Calculations on Fe<sub>8</sub>AsS<sub>7</sub> (space group No. 99) with r2SCAN yield a ρ<sub>calc</sub> of 3.93 g cm⁻³, an E<sub>compound</sub> − E<sub>competing</sub> phases of 40 meV atom⁻¹, an E<sub>coh</sub> per atom of 4.26 eV/atom and a total density of states (TDOS) at E<sub>F</sub> of 0.53 per eV per atom.
With r2SCAN, we obtain for AuCa<sub>6</sub>O<sub>8</sub> (space group No. 139) a net magnetization of 0.0 Bohr magnetons per atom.
With r2SCAN, we obtain for LaSc(BH4)6 (space group Fm-3) a ρ<sub>calc</sub> of 1.35 g cm⁻³, an E<sub>compound</sub> − E<sub>competing</sub> phases of -1 meV atom⁻¹ and an E<sub>coh</sub> per atom of 3.47 eV/atom.
With r2SCAN+U, we obtain for AgNi<sub>3</sub>Fe<sub>2</sub>O<sub>10</sub>B<sub>2</sub> (space group No. 14) a volume per atom of 10 Å^3/atom.